Calculated properties

Task: estimate the HSE06+D3(BJ)//r2SCAN+rVV10 result for a 4-atom Mn cluster on β-Si<sub>3</sub>N<sub>4</sub>(10-10) with 4.5 NH<sub>2</sub> and 4.5 NH per nm² (unreacted with the surface) (remark: the same calculation in r2SCAN+rVV10 missed its lab check; may include a change of the surface itself; its magnetic state differs between methods; the flat form isn't level).
Answer: flat-lying to heaped or upright conversion energy -0.27 eV

Task: estimate the DFT (PBEsol) result for a 3-atom Ta cluster on bare rutile TiO2(110) (unreacted with the surface) (remark: the same calculation in r2SCAN+rVV10 missed its lab check; rests on an intact structure that is metastable against reacting with the surface; depends on the slab's thickness).
Answer: flat-lying to heaped or upright conversion energy 1.31 eV